First-principles data

Compound	Symmetry	Functional	Computed band gap [eV]
Ba₆Bi₂SbAs	#14	HSE06 hybrid DFT	1.13
Na₂Al₂TeS₃	#5	HSE06 hybrid DFT	4.10